Ba3SrO4 (Pm-3m) / the study of doping limits (r2SCAN, against HSE06's band edges) / n-type pinning energy below the CBM 0.332 eV / p-type doping limit relative to the valence band maximum 0.34 eV
1T-rhodium ditelluride (P-3m1, #164) / r2SCAN / magnetic moment 0.00 μB per atom